Within PBE, EuPb3 (Pm-3m) is found to have a crystallographic density Dx of 10.46 g/cm^3, an energy above the lowest-energy combination of other phases of -83 meV per atom, a cohesive energy (E_coh) of 3.10 eV per atom and a N(EF) of 0.31 per eV per atom.
Within r2SCAN, NaSrCu2P2 (P63/mmc) is found to have a B0 of 59 GPa.
HfCl2F2 (I4/mmm) was studied in r2SCAN+rVV10, where its cell volume per atom equals 24 Å³/atom.
Within r2SCAN+U+rVV10, MnTiBr5 (C2/m) is found to have a cell volume per atom of 28 Å³/atom.